DFT results

Calculations on the decomposition of surface-bound NCCN to 2 surface-bound CN fragments on the Rh(111) facet with optB88-vdW//rev-vdW-DF2 (remark: not checked against measurements) yield an energy of reaction with all species adsorbed separately of -0.57 eV.